Simulation summary

| Compound | Symmetry | System | Functional | Calculated smallest direct gap [eV] |
|---|---|---|---|---|
| Cu$_4$GaIn$_3$O$_8$ | P2/m | +3% uniaxial deformation along [100] | PBE | 0.524 |